Computed values

formula  space group  method  result  lab value
thallium chromate  C2/m  PBE  formation energy -1.49 eV/atom  Tl2CrO4 (Pnma): formation enthalpy = -225.8 kcal/mol (298 K)
NaLi₂AlH₆ (sodium lithium aluminum hydride)  P2₁  r2SCAN  magnetic moment 0.00 μB/atom  -